HfS₆SnTi (R3)
functional: HSE06+D3(BJ)
computed widest gap in the density of states around EF: 0.991 eV
computed energy gap between occupied and unoccupied states: 0.991 eV

AgCu₂ (110) (I4/mmm), thickness t = 3.8 Å
functional: GGA-PBEsol
E_surf: 1.4 J/m^2